Calculated properties

| Compound | Symmetry | Case | Method | Lattice constant a [Å] | c [Å] | Doped-site bond distance d_avg, averaged over the 6 nearest neighbours [Å] | per-atom volume change ΔV/V0 [%] |
|---|---|---|---|---|---|---|---|
| WC-type tantalum monocarbide | No. 187 | molybdenum-on-tantalum substitution (Mo_Ta), sublattice concentration 1/18 | DFT-LDA | 2.996 | 2.840 | 2.215 | -0.530 |
| hexagonal LaCrGe3 (lanthanum chromium germanide) | No. 194 | manganese-on-chromium substitution (Mn_Cr), 25% Mn doping | DFT (PBE) | 6.208 | 5.722 | 2.485 | -0.737 |